First-principles data

A15 V3Sb (space group Pm-3n), Ge substituting for Sb, 1 in 8 by GGA-PBEsol -> ΔE_sub -0.40 eV
Ta3Ge2 (space group P4/mbm, tetragonal), neutral tantalum vacancy defect (6-fold site), calculated in a cell of 30 atoms by r2SCAN+D3(BJ)-ATM -> density of states N(E) averaged over approximately E_F ± 0.4 eV 0.383 states/eV per atom
RbLiCrO4 (space group P63, hexagonal), mercury-for-lithium substitution, substitution level 1/6 by evGW@r2SCAN (remark: doubtful) -> computed widest band gap in the vicinity of the Fermi level 3.031 eV
LaNi3GaB (space group P-31m, trigonal), neutral lanthanum vacancy defect (next to 6 B, 2 La and 12 Ni), calculated in a cell of 36 atoms by HSE -> density of states N(E) averaged over approximately E_F ± 0.4 eV 0.336 states/eV per atom
Zr4PtGa (space group I422, tetragonal), (100) surface plane, 6.7 Å thick by GGA-PBEsol -> E_surf 1.98 J m-2
CsYIn2Br6 (space group R3), neutral In interstitial, 30-atom cell, from the pure elements by HSE (remark: doubtful: it includes the strain energy of another functional's geometry) -> formation enthalpy 2.10 eV
β-MgMoO4 (space group C2/m), Mn substituting for Mg (site 2 of 2), 1 in 8 by HSE -> lattice constant a 10.35 angstrom, b-axis length 9.318 angstrom, unit-cell edge length c 7.044 angstrom, ⟨d_NN⟩ (dopant site, 6-fold coordination) 2.157 angstrom, ΔV_atom/V_atom 0.874 %
CoAl6Ge2 (space group P-62m, hexagonal), (10-10) surface plane, 11.5 Å thick by GGA-PBEsol -> density of states N(E) averaged over approximately E_F ± 0.2 eV 0.403 states/eV per atom
AlB2-type zirconium diboride, vanadium-for-zirconium substitution, substitution level 1/8 by r²SCAN -> ΔE_sub 1.78 eV
Pt4Ag2Se3S3 (space group P3m1, trigonal) by r²SCAN -> compression modulus 66 GPa
YAgZrS4 (space group Imma, orthorhombic) by vdW-DF -> reciprocal of the direction-averaged inverse hole effective mass 0.426 m0
indium sulfide (In2S3) (space group Fddd, orthorhombic), (010) surface plane, 5.4 Å thick by GGA-PBEsol -> E_surf 0.23 J m-2
barium orthogermanate (Ba2GeO4) (space group I4/mmm, tetragonal), (001) surface plane, 19.4 Å thick by DFT-LDA -> ionization potential (IP) 3.34 eV
BSe, C substituting for B in a sheet, 1 in 32 by GGA-PBEsol -> work function 3.47 eV
ordered Cd0.875Hg0.125S (space group P3m1, trigonal), neutral mercury antisite on the cadmium site (site 7 of 7), supercell size: 48 atoms, reference: pure elements by GGA-PBEsol -> formation enthalpy 0.91 eV
Ti4AgZn, film, in (110) orientation,, ≈8 Å thick, Ag → Li substitution at the outermost Ag sites by HSEsol -> magnetic moment 0.50 μB/atom
Cd4FeOSe4 (space group I-4) by GGA-PBEsol -> E_form -0.50 eV/atom
Ca2Ni2Ge, film, in (100) orientation,, ≈9-Å-thick layer with the outermost Ca substituted by Sr, indices in the ordered crystal's lattice basis by vdW-DF-cx (remark: doubtful) -> density of states N(E) averaged over approximately E_F ± 0.2 eV 0.610 states/eV per atom
Mg3Y3AuCu2 (space group P-62m, hexagonal), (10-10) surface plane, 19.2 Å thick by DFT-LDA -> work function 3.29 eV
Sn3Ge2 (space group C2), Sb substituting for Sn (site 1 of 6), 1 in 18 by HSE -> ΔE_sub 0.37 eV
PtNi2 (space group C2/m, monoclinic), (100) surface plane, 15.4 Å thick by MACE-MPA-0 (machine-learned potential) -> E_surf 2.28 J m-2
InAl2P3 (space group Cc, monoclinic), (010) surface plane, 11.9 Å thick by HSE -> computed band gap 2.03 eV
TiPtSe4 (space group C2/m, monoclinic), 2D sheet, layer count 3 by HSE06+D3 -> cleavage energy E_cl 0.32 J m-2
La3Au8In3 (space group P-1, triclinic), neutral gold antisite on the lanthanum site (17-fold site), calculated in a cell of 28 atoms by GGA-PBEsol -> mean outward relaxation of the nearest neighbours around the defect -0.012 angstrom, greatest distance moved by any host atom 0.190 angstrom